DFT results

Formula	Symmetry	Theory	Refractive index at long wavelengths	Electronic permittivity	Refractive index at 589 nm	Birefringence at long wavelengths	Birefringence at 589 nm	Abbe number
C$_{9}$H$_{13}$N$_{5}$S$_{2}$	P$\bar{1}$, triclinic	r²SCAN+rVV10 shifted to the HSE06 gap	1.90	3.60	1.97	0.480	0.566	15
C$_{14}$H$_{10}$O$_{6}$S	P2$_{1}$/m, monoclinic	r²SCAN+rVV10 shifted to the HSE06 gap	1.83	3.37	1.90	0.156	0.166	18
Cs$_{3}$Na$_{2}$I$_{5}$	Immm, orthorhombic	r²SCAN+rVV10 shifted to the HSE06 gap	1.80	3.24	1.84	0.009	0.010	26
LiFe$_{2}$P$_{3}$O$_{10}$	P2$_{1}$/m, monoclinic	r²SCAN+U shifted to the HSE06 gap	1.68	2.82	1.69	0.012	0.013	63